DFT results

crystal, space group, theory, remark, maximum zone-center phonon frequency (no LO-TO splitting) [cm⁻¹]
Sc3PtNi2, P4/mmm, PBEsol, without LO-TO splitting, 266